Ca at the Σ3 (112)[1-10] symmetric tilt grain boundary of bcc Mo, most open Mo substitutional site, solute coverage 1/0.73 nm⁻² by r²SCAN (remark: this method missed its lab check) → segregation energy from a substitutional site in bulk Mo (negative if bound) -0.15 eV
As at the coincidence interface of Mo(001) with TiN(001), substituting on the most compressed Mo site, one solute atom per 0.79 nm², matched at 8:9 surface cells, rotated by 45°, TiN strained by -0.7% and -0.7% by r²SCAN (remark: not checked against measurements; an idealized interface, with no sites tried inside the TiN) → segregation energy from a substitutional site in bulk Mo (negative if bound) -0.57 eV
Ag segregant at the O-terminated Mo(110)/SiO2(0001) coincidence interface (SiO2 as α-quartz), Γ = 1/1.19 atoms/nm², 17:6 interface supercell, twisted by 4.7°, SiO2 lattice strained -0.9% and -4.3% by r²SCAN (remark: not checked against measurements; an idealized interface, with no sites tried inside the SiO2; the partner has distorted) → segregation energy from a substitutional site in bulk Mo (negative if bound) (most stable site) -1.82 eV
Pt atom at the Mo/Ta coincidence interface with Mo(110) ∥ bcc Ta(110), solute at the most open Mo position (substitutional), 0.63 nm² per solute, 9:8 matched surface cells, 19.5° in-plane twist, 1.1% and 1.1% strain on Ta by r²SCAN (remark: not checked against measurements; an idealized interface, with no sites tried inside the Ta; an atom of the conductor has entered the other material) → segregation energy from a substitutional site in bulk Mo (negative if bound) -1.46 eV
Sb at the Mo(110)/β-Si3N4(0001) coincidence interface, substituting on the most open Mo site, one solute atom per 1.05 nm², matched at 15:2 surface cells, rotated by 19.5°, Si3N4 strained by 3.6% and 1.5% by r²SCAN (remark: not checked against measurements; an idealized interface, with no sites tried inside the Si3N4) → segregation energy from a substitutional site in bulk Mo (negative if bound) -1.45 eV